Calculated properties

Formula, Space group, Method, Result
Sc4NiCd3, P4/mmm, r²SCAN, total magnetic moment per atom 0.00 μ_B/atom
RuCd3Zn4Sn8Sb16, I-4, r²SCAN+rVV10, density 5.80 g/cm3; decomposition energy (negative if stable) 73 meV atom⁻¹; energy of cohesion 2.82 eV/atom; DOS at EF 0.17 per eV per atom